First-principles data

cubic Y2O3, defect pair of an oxygen-site vacancy and an aluminum-for-yttrium substitution (V_O–Al_Y), charge 0, C1 symmetry, atom: the defect's Al, with 3 O as neighbours / r²SCAN / Einstein frequency along the stiffest axis (all other atoms fixed) 396 cm^-1 / ν̃_E (intermediate-stiffness axis, all other atoms fixed) 380 cm^-1 / lowest vibrational wavenumber from the single-atom partial Hessian (all other atoms frozen) 293 cm^-1